Simulation summary

[r2SCAN+D4] 15R-SiC, O replacing C (O_{C}) (site 2 of 5), 1 in 35: substitution energy = 0.62 eV
[DFT-HSE06] Mo2Y2Ge2C (C2/m), (100) facet, 4.6 Å film (remark: doubtful: it includes the strain energy of another functional's geometry): γ_surf = 2.39 J m⁻²
[DFT (LDA)] InTl4Br5 (I4/m), (100) facet, 15.5 Å film (remark: doubtful: it includes the strain energy of another functional's geometry): γ_surf = 0.16 J m⁻²
[DFT-r2SCAN] Ti5NbC6 (C2/m), (010) facet, 9.2 Å film: γ_surf = 3.78 J m⁻²